Calculated properties

gas-phase reaction e + MoCl5(AsH3) → MoCl4(AsH3) + Cl⁺ + 2e | PBE0-D3(BJ)//ωB97X-D3(BJ) (remark: not checked against measurements) | thermochemical threshold energy at 0 K: 14.78 eV
gas-phase reaction e + W(CO)5(NH3) → NH3⁺ + W(CO)5 + 2e | B2GP-PLYP-D3(BJ)//ωB97X-D3(BJ) (remark: not checked against measurements) | thermochemical threshold energy at 0 K: 11.56 eV